{"formula": "GeSiC", "sg": "No. 44", "case": "+3% uniaxial strain along [100], other dimensions held", "xc": "PET-OMAD-S (machine-learned potential)", "softest optical mode frequency at q = 0 (negative if unstable) [cm-1]": 130.9}
{"formula": "rhombohedral double perovskite Ba2BiTaO6", "xc": "r2SCAN+D3(BJ)-ATM", "softest optical mode frequency at q = 0 (negative if unstable) [cm-1]": 24.15, "direction-averaged optical dielectric constant": 5.136, "mean long-wavelength refractive index": 2.266, "n_e − n_o": -0.022}
{"formula": "w-BN", "xc": "DFT (PBEsol)", "softest optical mode frequency at q = 0 (negative if unstable) [cm-1]": 468.6}
{"formula": "LiCu3", "sg": "No. 221", "xc": "DFT (PBEsol)", "softest optical mode frequency at q = 0 (negative if unstable) [cm-1]": 174.4}